First-principles data

At the r2SCAN level, 3C-SiC (F-43m) with N on 0.926% of the C sites (4.5×10²⁰ cm⁻³) (periodic array of neutral dopants, at the undoped r2SCAN lattice) (remark: the same calculation in HSE06 missed its lab check) shows a Δm*_opt/m*_opt due to SOC (rigid-band undoped host, same electron count) of 0.0 %.
According to r2SCAN, Sb-doped Si3Ge (P-4m2, 3.12% of Ge sites substituted, 3.8×10²⁰ cm⁻³) (ordered alloy, neutral dopants in a periodic supercell, undoped r2SCAN lattice parameters) (remark: the same calculation in HSE06 missed its lab check) has a Δm*_opt/m*_opt due to SOC (rigid-band undoped host, same electron count) of 0.0 %.
According to r2SCAN, P-4m2 Si3Ge with 2.08% of the Si atoms replaced by P (7.5×10²⁰ cm⁻³) (ordered alloy, periodic array of neutral dopants, site beside 4 Si, at the undoped r2SCAN lattice, site symmetry -42m) (remark: the same calculation in HSE06 missed its lab check; another form is close in energy, and other methods may prefer it) has a Δm*_opt/m*_opt due to SOC (rigid-band undoped host, same electron count) of 0.0 %.
According to r2SCAN, SnO2 (P42/mnm) with a substitutional molybdenum concentration of 1.1×10²¹ cm⁻³ (4.17% of the tin positions) (regularly spaced neutral dopants, constrained to the pristine r2SCAN cell) (remark: the same calculation in HSE06 missed its lab check; dopant states pin the Fermi level, so the carrier count is an estimate) has a Δm*_opt/m*_opt due to SOC (rigid-band undoped host, same electron count) of 0.0 %.
At the r2SCAN level, magnesium-doped GaAs (F-43m) with a dopant concentration of 8.1×10²⁰ atoms/cm³ (3.7% of the gallium replaced) (regularly spaced neutral dopants, constrained to the pristine r2SCAN cell) (remark: the same calculation in HSE06 missed its lab check) shows a SOC correction to m*_opt for the undoped host with rigid bands filled to the same hole density of 23 %.
At the r2SCAN level, heavily arsenic-doped 3C-SiC (F-43m, doping concentration 3.0×10²¹ cm⁻³, 6.25% C-site substitution) (regularly spaced neutral dopants, constrained to the pristine r2SCAN cell) (remark: the same calculation in HSE06 missed its lab check) shows a Δm*_opt/m*_opt due to SOC (rigid-band undoped host, same electron count) of 0.0 %.
At the r2SCAN level, As-doped Si3Ge (P-4m2, 2.08% of Si sites substituted, 7.5×10²⁰ cm⁻³) (ordered alloy, periodic array of neutral dopants, site beside 2 Si and 2 Ge, at the undoped r2SCAN lattice, site symmetry mm2) (remark: the same calculation in HSE06 missed its lab check; another form is close in energy, and other methods may prefer it) shows a Δm*_opt/m*_opt due to SOC (rigid-band undoped host, same electron count) of 0.0 %.
At the r2SCAN level, heavily carbon-doped InAs (F-43m, 1.1×10²¹ dopant atoms/cm³ on 6.25% of the arsenic sites) (periodic neutral dopants, pristine r2SCAN+rVV10 cell) (remark: the same calculation in HSE06 missed its lab check) shows a SOC correction to m*_opt for the undoped host with rigid bands filled to the same hole density of 20 %.
According to r2SCAN, Si3Ge (P-4m2) at a substitutional Ga doping level of 1.5×10²¹/cm³ (12.5% of Ge positions) (ordered alloy, neutral dopants in a periodic supercell, undoped r2SCAN lattice parameters) (remark: the same calculation in HSE06 missed its lab check) has a SOC correction to m*_opt for the undoped host with rigid bands filled to the same hole density of 2 %.
According to r2SCAN, heavily boron-doped 3C-SiC (F-43m, doping concentration 1.5×10²¹ cm⁻³, 3.12% Si-site substitution) (regularly spaced neutral dopants, constrained to the pristine r2SCAN cell) (remark: the same calculation in HSE06 missed its lab check) has a SOC correction to m*_opt for the undoped host with rigid bands filled to the same hole density of 0.0 %.
According to r2SCAN, 3C-SiC (F-43m) with Te on 3.12% of the C sites (1.5×10²¹ cm⁻³) (periodic array of neutral dopants, at the undoped r2SCAN lattice) (remark: the same calculation in HSE06 missed its lab check) has a Δm*_opt/m*_opt due to SOC (rigid-band undoped host, same electron count) of 0.0 %.
According to r2SCAN, 4H-SiC (space group P6₃mc) in which N replaces 2.08% of the C atoms (1.0×10²¹ cm⁻³) (periodic array of neutral dopants, site beside 4 Si (quasi-cubic), at the undoped r2SCAN lattice, site symmetry 3m) (remark: the same calculation in HSE06 missed its lab check; another form is close in energy, and other methods may prefer it) has a Δm*_opt/m*_opt due to SOC (rigid-band undoped host, same electron count) of 0.0 %.
At the r2SCAN level, Ga-doped Ge (Fd-3m, 8.1×10²⁰ cm⁻³, 1.85 at.% substitutional Ga) (periodic array of neutral dopants, at the undoped r2SCAN lattice, conduction band edge taken at L) (remark: the same calculation in HSE06 missed its lab check) shows a SOC correction to m*_opt for the undoped host with rigid bands filled to the same hole density of 13 %.
At the r2SCAN level, heavily indium-doped SiGe (F-43m, 1.5×10²¹ dopant atoms/cm³ on 6.25% of the germanium sites) (ordered alloy, neutral dopants in a periodic supercell, undoped r2SCAN lattice parameters) (remark: the same calculation in HSE06 missed its lab check) shows a SOC correction to m*_opt for the undoped host with rigid bands filled to the same hole density of 5 %.
According to r2SCAN, 3C-SiC (F-43m) with Ga on 0.926% of the Si sites (4.5×10²⁰ cm⁻³) (periodic array of neutral dopants, at the undoped r2SCAN lattice) (remark: the same calculation in HSE06 missed its lab check) has a SOC correction to m*_opt for the undoped host with rigid bands filled to the same hole density of 2 %.
At the r2SCAN level, Ge (Fd-3m) substitutionally doped with 1.4×10²¹ cm⁻³ As (3.12 at.%) (periodic array of neutral dopants, at the undoped r2SCAN lattice, conduction band edge taken at L) (remark: the same calculation in HSE06 missed its lab check) shows a Δm*_opt/m*_opt due to SOC (rigid-band undoped host, same electron count) of 0.0 %.